Crystal; Symmetry; Method; Calculated Eg [eV]
Ca2YRuO6; P21/c, no. 14; HSE; 2.46
Ca2Ag4F9; C2/c, no. 15; HSE; 0.14
YCr2MoO6; R3, no. 146; HSE; 2.50
LaS2Br2; C2/m, no. 12; HSE; 2.40